Computed values

K3Ac2PuSe6 (space group C2/m); r2SCAN+rVV10; electron effective mass along the b axis 12 m₀; effective electron mass at 4° to the a direction 41 m₀